DFT results

- Sr3Al2As4 (No. 15): r2SCAN+rVV10 mean phonon frequency (Sr) 109 cm-1, mean phonon frequency (Al) 281 cm-1, mean phonon frequency (As) 150 cm-1
- Pt2PdIn (No. 123): r²SCAN root mean square Fermi speed 0.42 ×10⁶ m/s, coupling weighted logarithmic mean phonon energy 10 meV, coupling weighted root mean square phonon energy 12 meV, lambda times mean square phonon energy 52 meV², phonon energy below which half of lambda lies 10 meV, highest phonon energy 24 meV
- BaV2O6 (C2/m), holes: HSE06+SOC (remark: The holes are so heavy that they may hop rather than move in bands, which the calculation assumes) Seebeck coefficient at 300 K (doping 1e+18 per cm³) 806 μV/K, Seebeck coefficient at 300 K (doping 1e+19 per cm³) 608 μV/K, Seebeck coefficient at 300 K (doping 1e+20 per cm³) 410 μV/K, Seebeck coefficient at 300 K (doping 1e+21 per cm³) 214 μV/K
- BaIn2As2 (No. 10), free carriers (electrons): HSE06+SOC highest power factor over relaxation time (with a coefficient of at least 100 microvolt per K, 300 K) 1.5 ×10¹⁰ W/(m K² s), highest power factor over relaxation time (with a coefficient of at least 100 microvolt per K, 600 K) 4.9 ×10¹⁰ W/(m K² s)
- kukharenkoite-(La) (Ba2La(CO3)3F): HSE06 electronic permittivity 2.83, refractive index 1.68, birefringence 0.147, reflectance below the gap 0.065, electronic polarisability 19.7 Å³ per formula unit
- Ti4Ga3Al (Pmmm): r²SCAN phonon energy below which half of the resistivity at 77 K lies 16 meV
- BiSbTe2S (No. 160): r2SCAN+rVV10 mean on site force constant (Bi) 86 N/m, mean on site force constant (Sb) 76 N/m, mean on site force constant (Te) 81 N/m, mean on site force constant (S) 50 N/m
- AuOCl (R-3): r²SCAN strongest infrared line 625 cm-1, strongest infrared line's intensity 223 km/mol, total infrared intensity 635 km/mol, highest polar longitudinal frequency 641 cm-1
- cubic scandium oxide (No. 206): r²SCAN rms displacement along one axis at 298 K (Sc) 0.061 Å, rms displacement along one axis at 298 K (O) 0.069 Å
- parawollastonite (calcium metasilicate) (No. 14), T = 600 K: r²SCAN frequency below which heat is carried in 100 nm grains (50%) 74 cm-1, frequency below which heat is carried in 100 nm grains (90%) 434 cm-1
- LaMn2O5 (No. 55), T = 600 K: r2SCAN+U median free path (heat carriers) 40 nm, median speed (heat carriers) 3.3 km/s, median lifetime (heat carriers) 9.2 ps
- SrCo2Ge2 (No. 139): r²SCAN (remark: without LO-TO splitting) highest zone-center phonon frequency 271 cm⁻¹